According to TPSS, Hg_In in a sheet of InSbSe3 (1-in-4 replacement) (remark: doubtful: it includes the strain energy of another functional's geometry) has a substitution energy E_sub of 1.33 eV.
At the r2SCAN+D3(BJ)-ATM level, Li_Au (12-fold site) in Au4AgCu2 (space group Pbam) (1-in-16 replacement) shows a substitution energy E_sub of -1.01 eV.
According to r2SCAN meta-GGA, Cl substituting for Se in Fr2PdSe2 (space group Immm) (1 in 14) has a substitution energy E_sub of -0.32 eV.
According to HSE06 hybrid DFT, F_O in Ba2LaRuO6 (space group R-3) (1-in-18 replacement) (remark: not the ground state; doubtful: it includes the strain energy of another functional's geometry) has a substitution energy E_sub of -1.29 eV.
At the HSE06 hybrid DFT level, Ta_Zr (8-fold site) in Zr5GaSn3 (space group P63/mcm) (1-in-20 replacement) shows a substitution energy E_sub of 0.86 eV.
According to DFT (PBEsol), O substituting for N (next to 1 Al, 2 Ga and 1 In) in InGa5Al2N8 (space group C222) (1 in 16) has a substitution energy E_sub of -1.14 eV.
According to BLYP, V substituting for Se in MgSeO4 (space group I-4) (1 in 8) (remark: doubtful: it includes the strain energy of another functional's geometry) has a substitution energy E_sub of -7.18 eV.
According to vdW-DF2, Ti_Zn in stannite Cu2ZnSiTe4 (space group I-42m) (1-in-5 replacement) (remark: doubtful: it includes the strain energy of another functional's geometry) has a substitution energy E_sub of 0.28 eV.
According to r2SCAN+rVV10, Ni substituting for Fe in H2FePO5 (space group C2/c) (1 in 4) (remark: not the ground state; doubtful: the cell isn't fully relaxed) has a substitution energy E_sub of 1.72 eV.
According to PET-MAD-S 1.6 (machine-learned potential), Sr_K in Rb2KAg3Sb2 (space group R-3m) (1-in-4 replacement) has a substitution energy E_sub of -0.01 eV.
According to r2SCAN+rVV10, Sn substituting for V in Sc2VAlO6 (space group R3) (1 in 4) has a substitution energy E_sub of 3.23 eV.
At the PET-OMat-S (machine-learned potential) level, Ga substituting for Ge in ZrGe (space group Pnma) (1 in 16) shows a substitution energy E_sub of 0.08 eV.
At the HSE06 hybrid DFT level, Zn substituting for Al (next to 12 Al) in AgCu2Al4 (space group R-3m) (1 in 16) shows a substitution energy E_sub of 0.10 eV.
At the MS0 level, Ru_Ti in Heusler TiCo2Al (space group Fm-3m) (1-in-8 replacement) (remark: doubtful: it includes the strain energy of another functional's geometry) shows a substitution energy E_sub of 1.40 eV.
According to HSE06 hybrid DFT, Cd substituting for In (site 1 of 3) in Sr5In3 (space group Fmmm) (1 in 12) has a substitution energy E_sub of 0.57 eV.
At the optB88-vdW level, Cd substituting for Zn in BaIrZnIn (space group R3m) (1 in 8) (remark: doubtful: it includes the strain energy of another functional's geometry) shows a substitution energy E_sub of 0.54 eV.
At the DFT (PBEsol) level, Ag_Ir in IrRhCoAl3 (space group P4mm) (1-in-4 replacement) shows a substitution energy E_sub of 2.22 eV.
At the PET-MAD-S 1.6 (machine-learned potential) level, Si_Al (site 2 of 3) in InGaAl3N5 (space group Cm) (1-in-9 replacement) shows a substitution energy E_sub of 0.40 eV.
At the DFT (PBEsol) level, Co_Hf in Hf2S (space group P63/mmc) (1-in-16 replacement) shows a substitution energy E_sub of 1.98 eV.
At the BEEF-vdW level, Co_Rh in NbRhNi4 (space group F-43m) (1-in-4 replacement) (remark: doubtful) shows a substitution energy E_sub of 0.70 eV.
At the HSE06 hybrid DFT level, Ta_Zr in a sheet of HfZrSnSe6 (1-in-4 replacement) (remark: doubtful: it includes the strain energy of another functional's geometry) shows a substitution energy E_sub of 2.02 eV.
According to rMS-RPBEl, Co_Pd in PdCuAl2 (space group Fm-3m) (1-in-8 replacement) (remark: doubtful: it includes the strain energy of another functional's geometry) has a substitution energy E_sub of 0.92 eV.
At the r2SCAN meta-GGA level, Au substituting for Pt in Cs3PtH5 (space group P4/mbm) (1 in 4) shows a substitution energy E_sub of 2.25 eV.
At the r2SCAN+rVV10 level, Ga_Mn in RbK2Mn2F7 (space group I4/mmm) (1-in-4 replacement) (remark: not the ground state; doubtful: the run may have ended in a false, metastable or unconverged electronic or spin state) shows a substitution energy E_sub of 2.68 eV.